Simulation summary

Sn-doped Si₃Ge (P-4m2, 0.521% of Si sites substituted, 1.9×10²⁰ cm⁻³), ordered (non-random) alloy, ordered array of neutral dopants, site adjacent to 2 Si and 2 Ge atoms, undoped-host r2SCAN cell, site point group C2v
functional: DFT-r2SCAN
remark: not checked against measurements; another form is close in energy, and other methods may prefer it
interatomic distance from Sn averaged over its first nearest neighbors (1NN): 2.554 angstrom
shortest bond length around Sn: 2.540 angstrom
maximum nearest-neighbour distance of Sn: 2.569 angstrom
off-site displacement of the tin atom: 0.00 angstrom
mean undoped-host bond length at the substitution site: 2.379 angstrom
average linear lattice strain if the cell were allowed to relax: 0.075 %